DFT results

DFT-LDA run on Mg2Hg3ZnTe6 [Cm, no. 8] finished: hole mass (harmonic mean over directions) = 0.110 m_e
DFT-LDA run on Ti2CN [P4/mmm] finished: density of states within about 0.2 eV of the Fermi level = 0.311 states/eV per atom, mean Fermi velocity = 6.035 10⁵ m/s
GGA-PBE run on B27-titanium monoboride, (001) facet, 4.6 Å thick layer finished: density of states within about 0.2 eV of the Fermi level = 1.041 states/eV per atom
GGA-PBE run on HfZrN2 [I41/amd], neutral Zr-on-Hf antisite, 32-atom cell finished: density of states within about 0.4 eV of the Fermi level = 0.321 states/eV per atom
HSE06@PBE run on AlCl3 [C2/m], sheet, 1 layer finished: ionization potential = 8.88 eV
HSEsol run on ZnPS3 [C2/m] finished: calculated widest gap near the Fermi level = 3.051 eV, calculated gap between filled and empty levels = 3.051 eV [expt.: optical gap = 3.4 eV]
PBE0@PBE run on ilmenite CdSnO3 [R-3], (11-20) surface, 5.5 Å film finished: calculated band gap = 3.42 eV [expt.: bulk CdSnO3 (ilmenite, R-3): band gap = 3.07 eV]
GGA-PBEsol run on ScInN2, (11-20) thin film, ≈8-Å-thick layer, film plane {110} in the underlying cubic frame (remark: doubtful: the gap is so narrow that the bands may be crossed or inverted) finished: calculated smallest direct gap = 0.048 eV
HSE06@PBE run on SnCa2ZnHf4O12 [Immm, no. 71] finished: calculated band gap = 4.41 eV
r2SCAN+D3(BJ)-ATM run on ZrTaNb2N4 [P3m1, no. 156], (11-20) facet, 4.5 Å thick layer finished: calculated band gap = 0.00 eV
GGA-PBE run on AuCu [P-6m2], (11-20) surface, 5.7 Å film finished: mean distance to the nearest neighbour = 2.576 Å, distance between the film's outermost nuclei = 4.223 Å, shortest distance between two atoms = 2.550 Å
MEAM (force field) run on CoNiAl2 [P21] finished: lowest optical phonon at the zone centre (negative if imaginary) = 129.5 cm⁻¹
r²SCAN run on Pb3Ge2Si [P3m1, no. 156], point defect V_Pb⁰ (next to 4 Ge), simulation box of 24 atoms finished: density of states within about 0.4 eV of the Fermi level = 0.280 states/eV per atom
PET-OMat-S+D3(BJ) (machine-learned potential) run on BiSbI6 [R-3, no. 148] finished: shear modulus (Hill average) = 7.12 GPa, Young's modulus (Hill average) = 17.66 GPa, elastic constant C11 = 25.85 GPa, elastic constant C12 = 6.44 GPa, elastic constant C13 = 5.31 GPa, elastic constant C33 = 17.86 GPa
r²SCAN run on W3MoS4Te4 [P3m1, no. 156], point defect S_W⁰ (site 2 of 3), simulation box of 36 atoms (remark: doubtful) finished: net spin moment of the cell = 0.478 μB, largest spin moment on one atom = 0.132 μB
MS2 run on AlB3N4, 2D form finished: ionization potential = 5.68 eV